{"formula": "a free-standing (010) film of 6 cation layers cut from antipolar orthorhombic (Pbca) ZrO2", "case": "indexed on a 10.1 × 5.3 × 5.1 Å cell, at -3% biaxial strain, bare", "xc": "r2SCAN+rVV10", "remark": "not checked against measurements", "surface formation energy (mean of both faces, relative to the equally strained crystal) [J/m2]": 2.1, "total energy minus that of the strain-free bulk P21/c structure [meV per cation]": 616.8, "ΔE_bulk of the parent crystal at the same strain vs. the strain-free m-phase (P21/c) [meV per cation]": 92.3, "abs. face-to-face vacuum-level offset [eV]": 0.00}
{"formula": "a free-standing (111) film of 2 cation layers cut from polar orthorhombic (Pca21) Hf0.5Zr0.5O2", "case": "polar axis c, Hf and Zr in alternate planes, with 1 × (OH⁻ added on the positive face and H⁺ added on the negative face) per 45 Å² cell", "xc": "PBEsol on r2SCAN+rVV10 geometries", "remark": "not checked against measurements", "surface formation energy (mean of both faces, relative to the crystal and free H2O at 0 K) [J/m2]": 1.0, "E_form from bulk monoclinic P21/c and free molecular H₂O at 0 K [meV per cation]": 737.1, "E(parent bulk) − E(monoclinic P21/c bulk) [meV per cation]": 55.2, "reaction energy relative to the bare film per pair of charges added to the surfaces, with uptake of H₂O (negative if favorable) [eV]": -1.551}